Formula & Case & Theory & Remark & ΔE$_B$(Ga 1s, initial state) with respect to the pristine-film Ga average [eV] & Initial-state chemical shift of the Ga 1s XPS binding energy from the same atom's defect-free value [eV] \\
\hline
Ga-Zn-O in the amorphous phase (Ga:Zn at. ratio 1:1) & Ga atom (bonded to 4 O; 3.85 Å from the defect) at interstitial H (charge -1; as H on metal; nearest metals Zn at 1.6 Å, Zn at 1.8 Å, Ga at 3.1 Å, Ga at 3.1 Å and Zn at 3.3 Å) & DFT-r2SCAN & not checked against measurements; a learned potential made the glass; usually not the lowest form at this charge; without the cell's charged background, about 0.2 eV higher per unit of positive charge; with the core hole its sign may differ & -0.39 & 0.09 \\
In-Ga-O in the amorphous phase (In:Ga at. ratio 1:5) & Ga atom (bonded to 4 O; to 5 O without the defect; 3.48 Å from the defect) at an O vacancy (charge +2; the missing O was bonded to 1 In and 2 Ga; nearest metals Ga at 2.1 Å, Ga at 2.3 Å, In at 2.4 Å, Ga at 3.1 Å and Ga at 3.2 Å) & DFT-r2SCAN & not checked against measurements; a learned potential made the glass; includes a lasting rearrangement of the glass; without the cell's charged background, about 0.2 eV higher per unit of positive charge; with the core hole its sign may differ & 0.29 & -0.19 \\
amorphous In-Ga-Zn oxide (In:Ga:Zn = 1:2:1) & Ga atom (bonded to 5 O; 3.37 Å from the defect) at an O vacancy (charge +2; the missing O was bonded to 2 Ga and 2 Zn; nearest metals Ga at 2.1 Å, Zn at 2.2 Å, Zn at 2.5 Å, Ga at 2.6 Å and Ga at 3.4 Å) & DFT-r2SCAN & not checked against measurements; a learned potential made the glass; without the cell's charged background, about 0.2 eV higher per unit of positive charge; with the core hole its sign may differ & 0.27 & 0.17 \\
In-Ga-O in the amorphous phase (In:Ga at. ratio 1:1) & Ga atom (neighbours O at 1.82, 1.91, 1.94 and 2.03 Å; H at 1.62 Å; nearest metal Ga at 2.99 Å; 1.62 Å from the defect) at interstitial H (charge -1; as H on metal; nearest metals Ga at 1.6 Å, In at 2.0 Å, Ga at 2.7 Å, In at 2.7 Å and Ga at 3.3 Å) & DFT-r2SCAN & not checked against measurements; a learned potential made the glass; usually not the lowest form at this charge; without the cell's charged background, about 0.2 eV higher per unit of positive charge; with the core hole its sign may differ & -0.17 & -0.17 \\
Ga-Zn-O in the amorphous phase (Ga:Zn at. ratio 1:2) & Ga atom (bonded to 4 O; 3.98 Å from the defect) at interstitial H (charge -1; as H on metal; nearest metals Zn at 1.6 Å, Zn at 1.7 Å, Zn at 2.9 Å, Zn at 3.1 Å and Ga at 3.2 Å) & DFT-r2SCAN & not checked against measurements; a learned potential made the glass; usually not the lowest form at this charge; without the cell's charged background, about 0.2 eV higher per unit of positive charge; with the core hole its sign may differ & 0.26 & -0.02 \\
amorphous Ga2O3 & Ga atom (bonded to 5 O; 3.31 Å from the defect) at an O vacancy holding one H (charge +1; as H on metal; the missing O was bonded to 3 Ga; nearest metals Ga at 1.9 Å, Ga at 2.2 Å, Ga at 2.6 Å, Ga at 2.7 Å and Ga at 2.9 Å) & DFT-r2SCAN & not checked against measurements; a learned potential made the glass; without the cell's charged background, about 0.2 eV higher per unit of positive charge; with the core hole its sign may differ & -0.01 & 0.03 \\
Ga-Zn-O in the amorphous phase (Ga:Zn at. ratio 1:5) & Ga atom (neighbours O at 1.81, 1.83 and 1.86 Å; H at 1.64 Å; nearest metal Zn at 2.88 Å; 1.64 Å from the defect) at an O vacancy holding two H (charge +2; as one H on metal and a hydroxyl; the missing O was bonded to 1 Ga and 3 Zn; nearest metals Ga at 1.7 Å, Zn at 2.1 Å, Zn at 2.1 Å, Zn at 2.3 Å and Zn at 3.4 Å) & DFT-r2SCAN & not checked against measurements; a learned potential made the glass; without the cell's charged background, about 0.2 eV higher per unit of positive charge; with the core hole its sign may differ & 0.32 & 0.88 \\
amorphous 1:4:1 indium-gallium-zinc oxide & Ga atom (with a share of the trapped electrons; neighbours O at 1.85, 1.91 and 1.92 Å; nearest metal Ga at 2.37 Å; 1.66 Å from the defect) at an O vacancy holding one H (charge -1; as H on metal; the missing O was bonded to 3 Ga; nearest metals Ga at 1.7 Å, Ga at 1.7 Å, Ga at 1.7 Å, Ga at 3.5 Å and Ga at 3.7 Å) & DFT-r2SCAN & not checked against measurements; a learned potential made the glass; metals trap two of the electrons, and in HSE06 such forms are almost never as stable as charge +1; without the cell's charged background, about 0.2 eV higher per unit of positive charge; with the core hole its sign may differ & -0.18 & -0.02 \\
amorphous In-Ga-Zn oxide (In:Ga:Zn = 2:1:2) & Ga atom (bonded to 4 O; 3.52 Å from the defect) at an O vacancy holding two H (charge +2; as one H on metal and a hydroxyl; the missing O was bonded to 2 In and 1 Zn; nearest metals In at 1.8 Å, Zn at 2.5 Å, Zn at 2.7 Å, In at 2.8 Å and Zn at 3.2 Å) & DFT-r2SCAN & not checked against measurements; a learned potential made the glass; the structure isn't a minimum in HSE06; includes a lasting rearrangement of the glass; without the cell's charged background, about 0.2 eV higher per unit of positive charge; with the core hole its sign may differ & 0.02 & -0.07 \\
amorphous 1:1:2 indium-gallium-zinc oxide & Ga atom (bonded to 4 O; 3.80 Å from the defect) at an O vacancy (charge 0; the missing O was bonded to 2 Ga and 1 Zn; nearest metals Ga at 1.5 Å, Ga at 1.7 Å, Zn at 2.0 Å, Zn at 3.5 Å and Ga at 3.6 Å) & DFT-r2SCAN & not checked against measurements; a learned potential made the glass; with the core hole its sign may differ & 0.26 & -0.03 \\
amorphous In-Ga-Zn oxide (In:Ga:Zn = 2:1:3) & Ga atom (bonded to 4 O; 3.31 Å from the defect) at interstitial H (charge -1; as H on metal; nearest metals In at 1.8 Å, Zn at 2.4 Å, Zn at 2.5 Å, In at 2.8 Å and Zn at 3.0 Å) & DFT-r2SCAN & not checked against measurements; a learned potential made the glass; usually not the lowest form at this charge; without the cell's charged background, about 0.2 eV higher per unit of positive charge; with the core hole its sign may differ & 0.33 & 0.21 \\
amorphous InGaZnO4 (cooled at 3 K/ps) & Ga atom (neighbours O at 1.82, 1.84, 1.88 and 1.89 Å; nearest metal Zn at 3.11 Å; 2.24 Å from the defect) at interstitial H (charge +1; as a hydroxyl; nearest metals Ga at 2.2 Å, Zn at 2.4 Å, Zn at 2.4 Å, Zn at 2.5 Å and In at 2.7 Å) & DFT-r2SCAN & not checked against measurements; a learned potential made the glass; without the cell's charged background, about 0.2 eV higher per unit of positive charge; with the core hole its sign may differ & 0.22 & 0.44 \\
amorphous 5:1:6 indium-gallium-zinc oxide & Ga atom (bonded to 5 O; 3.66 Å from the defect) at an O vacancy with one H 2.7 Å away (charge -1; as H on metal; the missing O was bonded to 1 In and 3 Zn; the metals nearest to the vacant site are Zn at 1.6 Å, Zn at 1.8 Å, In at 2.0 Å, Zn at 2.2 Å and Zn at 3.1 Å) & DFT-r2SCAN & not checked against measurements; a learned potential made the glass; it may ionize in a larger cell; metals trap two of the electrons, and in HSE06 such forms are almost never as stable as charge +1; without the cell's charged background, about 0.2 eV higher per unit of positive charge; with the core hole its sign may differ & -0.07 & -0.11 \\
Ga-Zn-O in the amorphous phase (Ga:Zn at. ratio 5:1) & Ga atom (bonded to 4 O; to 5 O without the defect; 3.99 Å from the defect) at an O vacancy (charge +2; the missing O was bonded to 2 Ga and 1 Zn; nearest metals Ga at 1.6 Å, Ga at 2.4 Å, Zn at 2.8 Å, Ga at 3.4 Å and Ga at 3.6 Å) & DFT-r2SCAN & not checked against measurements; a learned potential made the glass; without the cell's charged background, about 0.2 eV higher per unit of positive charge; with the core hole its sign may differ & 0.22 & 0.63 \\
In-Ga-O in the amorphous phase (In:Ga at. ratio 1:2) & Ga atom (bonded to 4 O; 3.25 Å from the defect) at an O vacancy (charge +2; the missing O was bonded to 2 In and 2 Ga; nearest metals Ga at 2.3 Å, In at 2.4 Å, Ga at 2.4 Å, In at 2.4 Å and Ga at 3.3 Å) & DFT-r2SCAN & not checked against measurements; a learned potential made the glass; without the cell's charged background, about 0.2 eV higher per unit of positive charge; with the core hole its sign may differ & 0.00 & 0.09 \\
amorphous 3:1:1 indium-gallium-zinc oxide & Ga atom (bonded to 4 O; 3.24 Å from the defect) at interstitial H (charge -1; as a hydroxyl; nearest metals Ga at 2.5 Å, In at 2.6 Å, In at 2.7 Å, Zn at 2.8 Å and In at 2.8 Å) & DFT-r2SCAN & not checked against measurements; a learned potential made the glass; it may ionize in a larger cell; metals trap two of the electrons, and in HSE06 such forms are almost never as stable as charge +1; without the cell's charged background, about 0.2 eV higher per unit of positive charge; with the core hole its sign may differ & -0.01 & 0.03 \\
Ga-Zn-O in the amorphous phase (Ga:Zn at. ratio 2:1) & Ga atom (bonded to 4 O; 2.55 Å from the defect) at interstitial H (charge -1; as H on metal; nearest metals Ga at 1.6 Å, Ga at 2.5 Å, Ga at 2.9 Å, Ga at 3.0 Å and Ga at 3.2 Å) & DFT-r2SCAN & not checked against measurements; a learned potential made the glass; usually not the lowest form at this charge; without the cell's charged background, about 0.2 eV higher per unit of positive charge; with the core hole its sign may differ & -0.25 & -0.15 \\
amorphous In-Ga-Zn oxide (In:Ga:Zn = 2:3:1) & Ga atom (bonded to 4 O; 3.32 Å from the defect) at interstitial H (charge +1; as a hydroxyl; nearest metals Ga at 2.5 Å, Zn at 2.6 Å, Zn at 2.8 Å, In at 2.9 Å and In at 2.9 Å) & DFT-r2SCAN & not checked against measurements; a learned potential made the glass; without the cell's charged background, about 0.2 eV higher per unit of positive charge; with the core hole its sign may differ & -0.26 & -0.06 \\
amorphous 10:1:1 indium-gallium-zinc oxide & Ga atom (with a share of the trapped electrons; neighbours O at 1.82, 1.85 and 1.88 Å; nearest metal In at 2.69 Å; 4.02 Å from the defect) at interstitial H (charge -1; as a hydroxyl; nearest metals In at 2.6 Å, In at 2.6 Å, In at 2.8 Å, In at 2.9 Å and Zn at 2.9 Å) & DFT-r2SCAN & not checked against measurements; a learned potential made the glass; metals trap two of the electrons, and in HSE06 such forms are almost never as stable as charge +1; includes a lasting rearrangement of the glass; without the cell's charged background, about 0.2 eV higher per unit of positive charge; with the core hole its sign may differ & 0.11 & 0.39 \\
amorphous 3:2:1 indium-gallium-zinc oxide & Ga atom (bonded to 4 O; 2.60 Å from the defect) at interstitial H (charge -1; as a hydroxyl; nearest metals Ga at 2.6 Å, Ga at 2.6 Å, In at 2.6 Å, Ga at 2.6 Å and In at 2.7 Å) & DFT-r2SCAN & not checked against measurements; a learned potential made the glass; it may ionize in a larger cell; metals trap two of the electrons, and in HSE06 such forms are almost never as stable as charge +1; without the cell's charged background, about 0.2 eV higher per unit of positive charge; with the core hole its sign may differ & -0.09 & -0.14 \\
amorphous 1:3:2 indium-gallium-zinc oxide & Ga atom (bonded to 4 O and 1 H; to 4 O without the defect; 1.83 Å from the defect) at an O vacancy with one H 2.6 Å away (charge -1; as H on metal; the missing O was bonded to 1 Ga and 3 Zn; the metals nearest to the vacant site are Ga at 1.5 Å, Zn at 1.7 Å, Zn at 1.8 Å, Zn at 3.0 Å and Ga at 3.3 Å) & DFT-r2SCAN & not checked against measurements; a learned potential made the glass; metals trap two of the electrons, and in HSE06 such forms are almost never as stable as charge +1; without the cell's charged background, about 0.2 eV higher per unit of positive charge; with the core hole its sign may differ & -0.22 & -0.23 \\